Computed values

| formula | space group | functional | result |
|---|---|---|---|
| tetragonal RhIr2Mg3 | P4/mmm, no. 123 | GGA-PBEsol | elastic constant C33 188.1 GPa; elastic constant C44 100.3 GPa; Poisson's ratio (Hill average) 0.310; longitudinal speed of sound in a polycrystal 4.671 km/s; transverse speed of sound in a polycrystal 2.449 km/s; elastic Debye temperature 333.3 K |
| trigonal ScPd2Ga2 | P-3m1, no. 164 | GGA-PBEsol | elastic constant C33 257.1 GPa; elastic constant C44 13.31 GPa; Drude plasma energy (mean over directions) 4.881 eV; Drude plasma energy (in the basal plane) 4.124 eV; Drude plasma energy (along c) 6.121 eV; resistivity times mean free path, ρλ (mean over directions) 15.18 10⁻¹⁶ Ω m² |
| tetragonal Nb3Mo4Cu | I4/mmm, no. 139 | GGA-PBEsol | elastic constant C33 305.3 GPa; elastic constant C44 55.40 GPa; Poisson's ratio (Hill average) 0.370; longitudinal speed of sound in a polycrystal 5.630 km/s; transverse speed of sound in a polycrystal 2.556 km/s; elastic Debye temperature 342.4 K |
| hexagonal CaMgSn | P6_3mc, no. 186 | GGA-PBEsol | elastic constant C33 55.51 GPa; elastic constant C44 36.34 GPa; Drude plasma energy (mean over directions) 2.072 eV; Drude plasma energy (in the basal plane) 2.230 eV; Drude plasma energy (along c) 1.714 eV; resistivity times mean free path, ρλ (mean over directions) 65.75 10⁻¹⁶ Ω m² |
| TiNiSi4 | R-3m | GGA-PBEsol | elastic constant C33 300.7 GPa; elastic constant C44 107.4 GPa; Poisson's ratio (Hill average) 0.263; longitudinal speed of sound in a polycrystal 7.710 km/s; transverse speed of sound in a polycrystal 4.374 km/s; elastic Debye temperature 594.6 K |
| hexagonal Ta4NbN5 | P-6m2, no. 187 | GGA-PBEsol | elastic constant C33 849.3 GPa; elastic constant C44 251.2 GPa; Poisson's ratio (Hill average) 0.214; longitudinal speed of sound in a polycrystal 7.092 km/s; transverse speed of sound in a polycrystal 4.277 km/s; elastic Debye temperature 640.3 K |
| tetragonal TiMoCu2Ge4 | P4mm, no. 99 | GGA-PBEsol | elastic constant C33 226.7 GPa; elastic constant C44 92.52 GPa; Poisson's ratio (Hill average) 0.275; longitudinal speed of sound in a polycrystal 5.608 km/s; transverse speed of sound in a polycrystal 3.126 km/s; elastic Debye temperature 426.5 K |
| hexagonal CaAuSb | P6_3mc, no. 186 | GGA-PBEsol | elastic constant C33 66.02 GPa; elastic constant C44 39.44 GPa; Poisson's ratio (Hill average) 0.282; longitudinal speed of sound in a polycrystal 3.584 km/s; transverse speed of sound in a polycrystal 1.976 km/s; elastic Debye temperature 228.1 K |
| tetragonal Sr2Li2SSeF2 | P4mm, no. 99 | GGA-PBEsol | elastic constant C33 72.75 GPa; elastic constant C44 35.72 GPa; Poisson's ratio (Hill average) 0.240; longitudinal speed of sound in a polycrystal 4.908 km/s; transverse speed of sound in a polycrystal 2.872 km/s; elastic Debye temperature 363.2 K |
| NaRhCl6 | R-3 | WC | elastic constant C33 44.80 GPa; elastic constant C44 7.73 GPa; Poisson's ratio (Hill average) 0.354; longitudinal speed of sound in a polycrystal 3.328 km/s; transverse speed of sound in a polycrystal 1.583 km/s; elastic Debye temperature 187.9 K |
| tetragonal TiCoSi | P4/nmm, no. 129 | DFT-LDA | elastic constant C33 379.1 GPa; elastic constant C44 83.87 GPa; Poisson's ratio (Hill average) 0.281; longitudinal speed of sound in a polycrystal 7.454 km/s; transverse speed of sound in a polycrystal 4.117 km/s; elastic Debye temperature 586.5 K |
| rhombohedral WAu4 | R-3m, no. 166 | GGA-PBEsol | elastic constant C33 273.4 GPa; elastic constant C44 31.95 GPa; Poisson's ratio (Hill average) 0.440; longitudinal speed of sound in a polycrystal 3.477 km/s; transverse speed of sound in a polycrystal 1.143 km/s; elastic Debye temperature 151.6 K |